{"formula": "Pd₂Al₃", "sg": "P3̄m1", "case": "freestanding 0.64-nm-diameter nanowire oriented along the [101̄0] direction, 15 atoms per repeat, as Al9Pd6", "xc": "PBEsol + non-self-consistent spin-orbit coupling on rescaled r2SCAN geometries", "remark": "partly reconstructed from the ideal cut", "N(EF) [states/(eV atom)]": 0.506}
{"formula": "ScAl", "sg": "Pm3̄m", "case": "suspended (110)-oriented film, 3.1 nm in thickness,, 13 atomic layers", "xc": "PBEsol on rescaled r2SCAN geometries", "N(EF) [states/(eV atom)]": 0.461}
{"formula": "TiSi₂", "sg": "Cmcm", "case": "suspended (001)-oriented film, 1.78 nm in thickness,, 10 atomic layers", "xc": "DFT (r2SCAN)", "N(EF) [states/(eV atom)]": 0.219}
{"formula": "amorphous solid Ti₆₀Al₁₅O₂₅", "case": "melt-quenched", "xc": "DFT-PBEsol", "remark": "a learned potential made the glass", "electronic density of states at the Fermi energy [states/(eV atom)]": 0.77}
{"formula": "Cu₂Al₃", "sg": "P3̄m1", "case": "freestanding 1.16-nm-diameter nanowire oriented along the [21̄1̄0] direction, 30 atoms per repeat, as Al18Cu12", "xc": "RPBE on rescaled r2SCAN geometries", "remark": "functionals differ widely on its moments", "N(EF) [states/(eV atom)]": 0.412}
{"formula": "amorphous solid Ti₃₀Al₄₅C₂₅", "case": "melt-quenched", "xc": "DFT-PBEsol", "remark": "some light atoms bonded to each other; a learned potential made the glass", "electronic density of states at the Fermi energy [states/(eV atom)]": 0.49}
{"formula": "OsAl", "sg": "Pm3̄m", "case": "suspended (110)-oriented film, 4.03 nm in thickness,, 19 atomic layers", "xc": "PBEsol + non-self-consistent spin-orbit coupling on rescaled r2SCAN geometries", "N(EF) [states/(eV atom)]": 0.673}
{"formula": "amorphous solid Ti₃₀W₄₅N₂₅", "case": "melt-quenched", "xc": "DFT-PBEsol", "remark": "its elements have begun to separate, so it may depend on the cell's size; a learned potential made the glass", "electronic density of states at the Fermi energy [states/(eV atom)]": 0.60}
{"formula": "amorphous solid Ru₃₆Ta₅₄C₁₀", "case": "melt-quenched", "xc": "DFT-PBEsol", "remark": "a learned potential made the glass", "electronic density of states at the Fermi energy [states/(eV atom)]": 0.71}
{"formula": "Mo", "sg": "Im3̄m", "case": "Mn randomly substituted for Mo, 3.0 per 100 lattice sites, begun with parallel moments", "xc": "r2SCAN on PBEsol geometries", "remark": "this functional tends to overestimate metals' moments", "N(EF) [states/(eV atom)]": 0.53}
{"formula": "CuAl₂", "sg": "I4/mcm", "case": "Pd randomly substituted for Cu, 2.9 per 100 lattice sites, or 9% of the Cu sites", "xc": "r2SCAN on PBEsol geometries", "N(EF) [states/(eV atom)]": 0.32}
{"formula": "Al3Sc", "sg": "Pm-3m", "case": "randomly placed interstitial F atoms, 5.8 per 100 lattice sites", "xc": "DFT-PBEsol", "remark": "the interstitials may not be on their most stable site", "N(EF) [states/(eV atom)]": 0.35}
{"formula": "NiSi", "sg": "Pnma", "case": "Ru randomly substituted for Ni, 12.0 per 100 lattice sites, or 24% of the Ni sites", "xc": "r2SCAN on PBEsol geometries", "remark": "a cell changed shape, which a film might not allow", "N(EF) [states/(eV atom)]": 0.28}
{"formula": "AuAl2", "sg": "Fm-3m", "case": "free-standing 2.34 nm thick (110) film, 11 atomic layers", "xc": "PBEsol + non-self-consistent spin-orbit coupling on rescaled r2SCAN geometries", "N(EF) [states/(eV atom)]": 0.326}
{"formula": "CoSi", "sg": "P2₁3", "case": "B randomly substituted for Si, 6.2 per 100 lattice sites, or 12% of the Si sites, begun with parallel moments", "xc": "LDA on PBEsol geometries", "N(EF) [states/(eV atom)]": 0.61}
{"formula": "ScSi", "sg": "Cmcm", "case": "random distribution of silicon vacancies, 6.2 per 100 lattice sites, or 12% of the Si sites, begun with parallel moments", "xc": "DFT-PBEsol", "remark": "from only two cells; relaxed without spin", "N(EF) [states/(eV atom)]": 0.66}